According to PBEsol+DMFT, a Ruddlesden–Popper K2NiF4(001) slab (slab thickness = 19.4 Å) (remark: not the ground state) has a long-time d-shell moment in the paramagnet (maximum over sites) of 1.931 μ_B and a maximum equal-time d-shell moment of 1.948 μ_B.
At the EAM (force field) level, AgCu5 (Cmmm) shows a softest optical mode frequency at q = 0 (negative if unstable) of 117.2 cm⁻¹.
At the HSE06 hybrid DFT level, CaLa2Pd2 (P4/mbm, no. 127) shows a density of states within about 0.2 eV of the Fermi energy of 0.723 states/eV per atom.
At the HSE06 hybrid DFT level, a CoSe2(100) slab (C2/m, no. 12) (slab thickness = 8.8 Å) shows an E_vac − EF of 5.37 eV.
According to PBEsol0, Fe substituting for Co (site 1 of 2) in Co3C2Se2O10 (C2/m) (1 in 6) has a computed HOMO-LUMO gap of 3.069 eV, a total spin magnetic moment of the cell of 19 μ_B and a largest local spin magnetic moment μ_spin of 3.574 μ_B.
According to SevenNet-0 (machine-learned potential), Hf2Zr3C5 (C2/m, no. 12) has a shear modulus (VRH average) of 151.9 GPa, an E_Hill of 377.9 GPa, a VRH Poisson's ratio of 0.244, a polycrystalline P-wave velocity of 7.112 km s⁻¹, an isotropic aggregate VS of 4.138 km s⁻¹ and a ΘD (elastic) of 582.3 K.
According to DFT (PBEsol), a neutral P-site vacancy (next to 3 Ti and 3 V) in TiV3C2P2 (P3m1, no. 156) (32-atom supercell, elemental reference states) has an E_f of 2.63 eV.
According to DFT-LDA, PtS (Fm-3m, no. 225) has a density of states within about 0.4 eV of the Fermi energy of 0.481 states/eV per atom.
According to HSE06 hybrid DFT, InAuAs2 (C2/m) has a density of states within about 0.4 eV of the Fermi energy of 0.202 states/eV per atom.
According to r2SCAN meta-GGA, Co3PtCu5 (Fmm2, no. 42) has a volumetric mass density of 10.74 g/cm3, a mean NN distance of 2.480 Å, an a-axis lattice constant of 3.689 Å, a cell parameter along the b axis of 10.59 Å, a c lattice constant of 10.92 Å and a Co–neighbour distance averaged over the 12 closest atoms of 2.551 Å.
According to r²SCAN+D3(BJ)-ATM, a MgCd3S2Se2(11-20) slab (R3m, no. 160) (slab thickness = 8.4 Å) has a computed direct gap Eg,dir of 2.196 eV.
At the DFT (PBEsol) level, a neutral In-on-Ti antisite in Hf2Ti4In2C (I4/mmm) (36-atom cell) shows a density of states within about 0.4 eV of the Fermi energy of 0.963 states/eV per atom.